When Sn<sub>2</sub>PbCd<sub>2</sub>S<sub>5</sub> (space group C2/m) is calculated with DFT (r2SCAN) (remark: doubtful: the cell and its end members may not have kept one structure), the energy of mixing from Pb3Cd2S5 and Sn3Cd2S5 in the C2/m structure is -0.985 meV/atom.